Formula & Case & Method & Remark & Result \\
\hline
amorphous In-Zn-O with In:Zn = 1:5 & Zn atom (bonded to 3 O; to 4 O without the defect; 1.70 Å from the defect) at an O vacancy (charge 0; the missing O was bonded to 1 In and 3 Zn; nearest metals Zn at 1.7 Å, Zn at 1.7 Å, Zn at 1.7 Å, In at 2.5 Å and In at 3.4 Å) & HSE06 on r2SCAN geometries & such values missed their lab check; a learned potential made the glass & ⁶⁷Zn quadrupole coupling constant (C_Q) 19.7 MHz \\
amorphous In-Zn-O with In:Zn = 1:1 & Zn atom (neighbours O at 1.87, 1.93 and 2.15 Å; H at 1.54 Å; nearest metal Zn at 2.83 Å; 1.54 Å from the defect) at an O vacancy with one H 3.6 Å away (charge -1; as H on metal; the missing O was bonded to 1 In and 3 Zn; the metals nearest to the vacant site are In at 2.0 Å, Zn at 2.1 Å, In at 2.4 Å, In at 2.6 Å and Zn at 3.1 Å) & HSE06 on r2SCAN geometries & such values missed their lab check; a learned potential made the glass; it may ionize in a larger cell; metals trap two of the electrons, and in HSE06 such forms are almost never as stable as charge +1 & ⁶⁷Zn quadrupole coupling constant (C_Q) 37.3 MHz; electric-field-gradient (EFG) asymmetry η 0.62 \\
amorphous In-Zn-O with In:Zn = 1:3 & Zn atom (bonded to 4 O; 2.97 Å from the defect) at an O vacancy holding one H (charge -1; as H on metal; the missing O was bonded to 2 In and 2 Zn; nearest metals Zn at 2.1 Å, In at 2.2 Å, In at 2.3 Å, Zn at 2.8 Å and Zn at 3.0 Å) & HSE06 on r2SCAN geometries & such values missed their lab check; a learned potential made the glass; it may ionize in a larger cell; metals trap two of the electrons, and in HSE06 such forms are almost never as stable as charge +1 & ⁶⁷Zn quadrupole coupling constant (C_Q) -20.7 MHz \\
amorphous Ga-Zn-O with Ga:Zn = 1:1 & Zn atom (bonded to 4 O; 3.51 Å from the defect) at interstitial H (charge -1; as H on metal; nearest metals Zn at 1.7 Å, Zn at 1.7 Å, Ga at 3.1 Å, Ga at 3.2 Å and Ga at 3.4 Å) & HSE06 on r2SCAN geometries & such values missed their lab check; a learned potential made the glass; usually not the lowest form at this charge & ⁶⁷Zn quadrupole coupling constant (C_Q) 23.8 MHz \\